{"compound": "Fe5Ga2Si", "space_group": "No. 59", "method": "r²SCAN", "shear modulus [GPa]": 38, "Young's modulus [GPa]": 105}
{"compound": "AgGa(SeO4)2", "space_group": "C2/m", "method": "r²SCAN+rVV10", "shear modulus [GPa]": 32, "Young's modulus [GPa]": 81}
{"compound": "Pr2Mn2Co15", "space_group": "No. 166", "method": "r²SCAN", "shear modulus [GPa]": 53, "Young's modulus [GPa]": 141}
{"compound": "1T-zirconium diselenide", "method": "r²SCAN", "shear modulus [GPa]": 18, "Young's modulus [GPa]": 43}
{"compound": "rocksalt yttrium nitride", "method": "r²SCAN", "shear modulus [GPa]": 129, "Young's modulus [GPa]": 308}
{"compound": "Th2GeN2", "space_group": "No. 139", "method": "r²SCAN", "shear modulus [GPa]": 25, "Young's modulus [GPa]": 67}
{"compound": "Sc11Ru4", "space_group": "No. 225", "method": "r²SCAN", "shear modulus [GPa]": 24, "Young's modulus [GPa]": 66}
{"compound": "TaFeP", "space_group": "No. 62", "method": "r²SCAN", "shear modulus [GPa]": 159, "Young's modulus [GPa]": 402}
{"compound": "orthorhombic beryllium silicon nitride", "method": "r²SCAN+rVV10", "shear modulus [GPa]": 188, "Young's modulus [GPa]": 447}
{"compound": "V3Si2O8", "space_group": "No. 14", "method": "r²SCAN", "shear modulus [GPa]": 69, "Young's modulus [GPa]": 177}
{"compound": "vivianite (Fe3(PO4)2·8H2O)", "method": "r²SCAN+U+rVV10", "shear modulus [GPa]": 27, "Young's modulus [GPa]": 70}
{"compound": "SnI2Br2", "space_group": "C2/c", "method": "r²SCAN+rVV10", "shear modulus [GPa]": 5, "Young's modulus [GPa]": 12}
{"compound": "rock-salt ScS", "space_group": "Fm-3m", "method": "LDA", "shear modulus [GPa]": 64, "Young's modulus [GPa]": 164}
{"compound": "Hg3TeS2", "space_group": "Cc", "method": "r²SCAN+rVV10", "shear modulus [GPa]": 13, "Young's modulus [GPa]": 36}
{"compound": "Zn5SeS4", "space_group": "No. 156", "method": "r²SCAN", "shear modulus [GPa]": 34, "Young's modulus [GPa]": 88}
{"compound": "TmTiGe", "space_group": "No. 129", "method": "r²SCAN", "shear modulus [GPa]": 63, "Young's modulus [GPa]": 155}